Simulation summary

r2SCAN + T-matrix and Boltzmann transport gives Ti on In's site in wurtzite InN (P63mc) (charge +1, no free-carrier scattering, 1e20 defects/cm³) (remark: this method missed its lab check on dopants that give free carriers) a mean phonon-defect scattering rate from the mass change alone (0.5 THz) of 0.0067 ns⁻¹, a mean phonon-defect scattering rate from the mass change alone (1 THz) of 0.10 ns⁻¹, a mean phonon-defect scattering rate from the mass change alone (1.5 THz) of 0.50 ns⁻¹, a mean phonon-defect scattering rate from the mass change alone (2 THz) of 1.6 ns⁻¹, a mean phonon-defect scattering rate from the mass change alone (3 THz) of 15 ns⁻¹ and a mean phonon-defect scattering rate from the mass change alone (4 THz) of 38 ns⁻¹. PBEsol (partly with r2SCAN force constants) + T-matrix and Boltzmann transport gives Zn-site Mg in IGZO (ZnInGaO4) (R3m) (ordered approximant, 1×10²⁶ neutral defects/m³) (remark: the same calculation in r2SCAN missed its lab check; the real, disordered material conducts heat much less well) a mean phonon-defect scattering rate from the mass change alone (1.5 THz) of 0.21 ns⁻¹.